Formula	System	Functional	Remark	Result
Si₃₂C₁₆O₄₈H₃₂ model of organosilicate glass (SiCOH) in which one bridge in four is CH₂	one H2O molecule, at rest in the lowest-energy site of one cell, centered 2.35 Å from the nearest atom of the pristine glass, shortest contact H–O 2.20 Å	r2SCAN+rVV10	the glass is a bond-switching model	harmonic wavenumber of the guest with the glass held still (highest mode) 3820 cm-1; harmonic wavenumber of the guest with the glass held still (2nd highest mode) 3730 cm-1; harmonic wavenumber of the guest with the glass held still (3rd highest mode) 1620 cm-1; harmonic wavenumber of the guest with the glass held still (4th highest mode) 420 cm-1; harmonic wavenumber of the guest with the glass held still (5th highest mode) 330 cm-1; harmonic wavenumber of the guest with the glass held still (6th highest mode) 180 cm-1
borophosphosilicate glass with a 3:2:14 molar ratio of boron to phosphorus to silicon (model composition Si₂₈B₆P₄O₇₅)	one HCl molecule, at rest in the lowest-energy site of one cell, centered 2.84 Å from the nearest atom of the pristine glass, shortest contact H–O 1.65 Å	r2SCAN+rVV10	the glass is a bond-switching model; for the intact gas, which may also react with the glass	harmonic wavenumber of the guest with the glass held still (highest mode) 2300 cm-1; harmonic wavenumber of the guest with the glass held still (2nd highest mode) 690 cm-1; harmonic wavenumber of the guest with the glass held still (3rd highest mode) 580 cm-1; harmonic wavenumber of the guest with the glass held still (4th highest mode) 150 cm-1; harmonic wavenumber of the guest with the glass held still (5th highest mode) 80 cm-1; harmonic wavenumber of the guest with the glass held still (6th highest mode) 40 cm-1
amorphous Al3O3N	one He atom, at one cell's bottleneck, in a ring of 4 Al, 1 N and 3 O atoms, centred 1.7 Å from the nearest atom of the undisturbed glass, closest contact He to Al 1.87 Å, at the transition state	r2SCAN+rVV10	a learned potential made the glass	harmonic wavenumber of the guest with the glass held still (highest mode) 890 cm-1; harmonic wavenumber of the guest with the glass held still (2nd highest mode) 640 cm-1
P-doped amorphous SiO2 (PSG) with eight Si atoms for every P atom (simulation cell Si₃₂P₄O₇₄)	one HF molecule, at rest in the lowest-energy site of one cell, centered 2.43 Å from the nearest atom of the pristine glass, shortest contact H–O 1.53 Å	r2SCAN+rVV10	the glass is a bond-switching model	harmonic wavenumber of the guest with the glass held still (highest mode) 3210 cm-1; harmonic wavenumber of the guest with the glass held still (2nd highest mode) 840 cm-1; harmonic wavenumber of the guest with the glass held still (3rd highest mode) 810 cm-1; harmonic wavenumber of the guest with the glass held still (4th highest mode) 250 cm-1; harmonic wavenumber of the guest with the glass held still (5th highest mode) 120 cm-1; harmonic wavenumber of the guest with the glass held still (6th highest mode) 70 cm-1